Calculated properties

At the TM level, tetragonal AuSn$_2$Bi (#123) shows a heat of formation of -0.09 eV/atom.
According to PBEsol, monoclinic Mg$_2$CdSnSe$_4$ (#5) has a heat of formation of -0.82 eV/atom.
At the HSE06 level, cubic CoCu (#221) (remark: doubtful: it includes the strain energy of another functional's geometry) shows a heat of formation of 0.29 eV/atom.
At the PBEsol level, trigonal Au$_2$SnP$_2$ (#164) shows a heat of formation of 0.10 eV/atom.
According to r²SCAN+rVV10, TaSn3Se8 (P-3m1) (remark: doubtful: it includes the strain energy of another functional's geometry) has a heat of formation of -0.52 eV/atom.
According to LDA, triclinic C$_{34}$H$_{54}$Te$_2$ (#2) (remark: doubtful: it includes the strain energy of another functional's geometry) has a heat of formation of -0.19 eV/atom.
According to HSE06, tetragonal Co$_5$Al$_4$Ge (#123) (remark: doubtful) has a heat of formation of -0.40 eV/atom.
According to r²SCAN+D3(BJ), monoclinic CuAgSiSSe$_2$ (#4) (remark: doubtful: it includes the strain energy of another functional's geometry) has a heat of formation of -0.37 eV/atom.